First-principles data

compound & space group & case & theory & change of the net moment by a vacancy [μB] \\
\hline
SrLa$_2$Ta$_2$N$_6$ & I4/mmm, no. 139 & neutral N vacancy & r2SCAN meta-GGA & 1.63 \\
Sc$_4$PdPt$_2$ & R$\bar{3}$m, no. 166 & neutral Pd vacancy & r2SCAN meta-GGA & 0.00 \\
Hf$_2$InN & P6$_3$/mmc, no. 194 & neutral N vacancy & DFT-LDA & 0.00 \\
Mn$_2$Pd$_3$Sn & C2/m, no. 12 & neutral Mn vacancy & r2SCAN meta-GGA & 4.33 \\
Heusler Au$_2$ZrIn & - & neutral In vacancy & r2SCAN meta-GGA & 0.00 \\
Pd$_2$Si & Fm$\bar{3}$m, no. 225 & neutral Pd vacancy & r2SCAN meta-GGA & 0.00 \\
La6Ir3Ag & Cm & neutral Ir vacancy & r2SCAN meta-GGA & 1.82 \\
ZnInAsSe & R3m, no. 160 & neutral Se vacancy & r2SCAN meta-GGA & 0.00 \\
Hf$_{15}$SiO$_{32}$ & P1, no. 1 & neutral O vacancy & r2SCAN meta-GGA & 0.00 \\
YPtAs & P6$_3$/mmc, no. 194 & neutral Y vacancy & r2SCAN meta-GGA & 0.00 \\
Ag$_2$HgS$_2$ & C2/m, no. 12 & neutral S vacancy & r2SCAN+rVV10 & 0.00 \\
alpha-MnS & Fm$\bar{3}$m, no. 225 & neutral Mn vacancy & r2SCAN+U+rVV10 & 3.04 \\